Calculated properties

[DFT-r2SCAN] InGaZnO4 (amorphous), O atom (bonded to 1 In, 2 Ga and 1 Zn; 3.45 Å from the defect) at an O vacancy holding two H (charge +2; as one H on metal and a hydroxyl; the missing O was bonded to 2 In, 1 Ga and 1 Zn; nearest metals Ga at 2.0 Å, In at 2.2 Å, Zn at 2.5 Å, In at 2.5 Å and Zn at 3.2 Å) (remark: not checked against measurements; a learned potential made the glass; without the cell's charged background, about 0.2 eV higher per unit of positive charge; with the core hole its sign may differ): initial-state O 1s binding-energy shift (relative to its element's mean in the defect-free film) = 0.31 eV, initial-state O 1s binding-energy shift (relative to the same atom without the defect) = 0.43 eV